Calculated properties

Within RPBE//r2SCAN+rVV10, the etch step (*Ge)GeCl3 + Br(g) → *Ge• + GeBrCl3(g) (Br• breaking the last Ge-Ge back bond; once the site has reacted with 2 Cl2) on Ge(100)-(2×1) slab fully Cl-capped at the dimers, one Cl per dimer atom (1.28 nm² surface cell) (remark: not checked against measurements; includes the strain of a crowded layer) is found to have a ΔE_des of the gaseous product of -0.21 eV.
Within RPBE//r2SCAN+rVV10, the etch step *TiF + *O + HF(g) + H2O(g) → *TiF-F + *O-H + H2O(g) (HF splitting its H-F bond over TiF and O, with H2O as the proton's relay) on fluorine-terminated (110) face of rutile TiO2 with 5.2 bridging and 5.2 singly coordinated F per nm² (1.15 nm² surface cell) (remark: not checked against measurements; a better way to the gas may need less; sensitive to the slab's thickness; the product is barely a minimum; the surface is metastable, as it has a lower form) is found to have a ΔE_des of the gaseous product of 0.17 eV.
Within HSE06-D3(BJ)//r2SCAN+rVV10, the etch step (*N)(*O)2Si(NH2) + HF(g) + HF(g) → (*N)(*O)SiF(NH2) + *OH + HF(g) (HF breaking the Si-O back bond, with a second HF as the proton's relay) on amorphous Si2N2O surface with 1.7 NH2/nm², 3.4 OH/nm² and 3.4 NH/nm² (Si site, starting coordination 2 O (1.63, 1.64 Å) + 2 N (1.71, 1.72 Å), rupture of the 1.63 Å bond, lateral cell area 1.18 nm²) (remark: not checked against measurements; a better way to the gas may need less; its edge-sharing tetrahedra may be unusually reactive; one patch of a glass that a learned potential made; one site of one small amorphous model; the surface is metastable, as it has a lower form) is found to have a desorption energy E_des of the volatile product of 0.65 eV.
The etch step *Ta + *Br → TaBr(g) (the Ta is an adatom, and takes Br from the terrace) on Ta(110) with 0.8×10¹⁴ cm⁻² Br adsorbed on the terrace (1.23 nm² surface cell) was studied in r2SCAN+rVV10 (remark: not checked against measurements; the open-shell product is less sure; the product is barely a minimum), where its ΔE_des of the gaseous product equals 6.90 eV.
Within HSE06-D3(BJ)//r2SCAN+rVV10, the reaction NH2* + H2S → SH* + NH3 (surface group's replacement) on amorphous Si3N4 with 4.3 NH2 and 4.3 NH per nm² (1.16 nm² supercell) (remark: not checked against measurements; includes a rearrangement after desorption; its edge-sharing tetrahedra may be unusually reactive; one patch of a glass that a learned potential made; the by-product is still bonded) is found to have a volatile by-product desorption energy of -0.31 eV.
Within RPBE//r2SCAN+rVV10, the etch step (*Si)SiF3 + *Ge-F → *Si-*Ge + SiF4(g), where the two that stay were already bonded before the step (SiF4 leaving, with a neighbour's F; once the site has reacted with 2 F2) on F-terminated Si0.5Ge0.5(100)-(2×1) with one F per dimer atom (on the Si atom starting with three Si–F bonds (1.56, 1.58, 1.60 Å) and one Si–Si bond (2.33 Å), rupture of the 2.33 Å bond, 1.22 nm² per cell) (remark: r2SCAN+rVV10 missed its lab check on desorption; includes a rearrangement after desorption; may include the relief of strain in an etched pit; one random arrangement of the alloy) is found to have a desorption energy E_des of the volatile product of -0.86 eV.
The etch step (*O)SiF3 + SF4(g) → *OSF3 + SiF4(g) (SF4 breaking the last Si-O back bond; once the site has reacted with 1 HF) on OH-terminated α-quartz SiO2(0001) (geminal silanols, 9.7 OH/nm²) (1.44 nm² surface cell) was studied in r2SCAN+rVV10 (remark: not checked against measurements; a better way to the gas may need less), where its desorption energy E_des of the volatile product equals 0.19 eV.
Within rev-vdW-DF2//r2SCAN+rVV10, the ligand transfer F* + SiCl4 → Cl* + SiFCl3, which hands Cl to a top Zr atom (originally bonded to 6 F; already with 2 Cl in place of as many F) on β-ZrF4 (100) surface (1.54 nm² surface cell) (remark: not checked against measurements; includes a rearrangement after desorption; other bonds change too) is found to have a ΔE_des of the gaseous product of -0.66 eV.
Within r2SCAN+rVV10, the etch step *Ru + *Br → RuBr(g) (the Ru is an adatom, and takes Br from the terrace) on RuAl(110) with 1.0 Br per nm² on the terrace (1.00 nm² surface cell) (remark: not checked against measurements; its electronic state is in doubt; r2SCAN+rVV10's magnetism here may be an artefact; the open-shell product is less sure) is found to have a ΔE_des of the gaseous product of 5.36 eV.
Within HSE06-D3(BJ)//r2SCAN+rVV10, the ligand transfer F* + CCl4 → Cl* + CFCl3, which hands Cl to a top Al atom (originally bonded to 4 F and 2 O) on amorphous-phase AlOF (1.39 nm² surface cell) (remark: not checked against measurements; includes a rearrangement after desorption; one site of one small amorphous model; the starting site has a lower form) is found to have a ΔE_des of the gaseous product of -0.63 eV.
The ligand transfer Cl* + HCOOH → HCOO* + HCl, which hands HCOO to a top Ga atom (originally bonded to 3 N and 2 Cl) on GaN(0001):Cl (3 Cl per 4 top Ga) (1.05 nm² surface cell) was studied in r2SCAN+rVV10 (remark: not checked against measurements; includes a rearrangement after desorption; other bonds change too; the polar slab has an unscreened field; the product has a lower form), where its ΔE_des of the gaseous product equals 0.02 eV.
The reaction H* + H* → H2(g) (recombinative desorption) at neighbouring atoms of two dimers in one row (Ge-H and Ge-H) on otherwise clean 2×1-reconstructed Ge(001) with the first atom's dimer partner replaced by one Ga atom (2.56 nm² surface cell) was studied in r2SCAN+rVV10 (remark: not checked against measurements; includes a rearrangement after desorption), where its energy of desorption of the gaseous product equals -0.12 eV.
Within r2SCAN+rVV10, the reaction O-Sn(NMe2)3* + H2O → O-Sn(NMe2)2(OH)* + HNMe2 (co-reactant's ligand exchange; following O-H* + Sn(NMe2)4 → O-Sn(NMe2)3* + HNMe2; the grafted Sn is bonded to one O and one OH of the surface) on hydroxylated β-Ga2O3(010), with 5.8 terminal OH and 5.8 bridging OH per nm² (1.37 nm² cell) (remark: not checked against measurements; includes a rearrangement after desorption; the reference surface relaxed to a lower form) is found to have an energy of desorption of the gaseous product of -0.10 eV.